compound & space group & theory & remark & result \\
\hline
tetragonal Rb2CsIrCl6 & I4/m & HSE06 hybrid DFT & doubtful & electron effective mass m* 0.90 m_0 \\
Mg2HgZn5Te8 & P3m1 & GW (G0W0@PBEsol) & - & calculated min. direct gap 1.369 eV \\